{"compound": "Mg segregated at the Σ5 (310)[001] symmetric tilt grain boundary in bcc W", "system": "W substitutional site, 2.1 Å off the boundary plane, 1 solute/0.79 nm²", "method": "r²SCAN", "remark": "this method missed its lab check", "segregation energy from a substitutional site in bulk W (negative if bound) [eV]": -0.04}